Calculated properties

With PBEsol on r2SCAN geometries, we obtain for a platinum-on-tantalum substitution in TaC (tantalum(IV) carbide) in #225 (rich limits from the elemental reference phases or the onset of spontaneous vacancy formation, neglecting secondary compound phases) (remark: not checked against measurements) a solution energy of Pt under Ta-rich conditions, relative to bulk Pt of 4.45 eV and a solution energy of Pt under C-rich conditions, relative to bulk Pt of 4.02 eV.
With B2GP-PLYP-D3(BJ)//ωB97X-D3(BJ), we obtain for the gas-phase dissociation Cu(allyl)2 → Cu(allyl) + allyl (remark: not checked against measurements) a D_0 of 1.44 eV.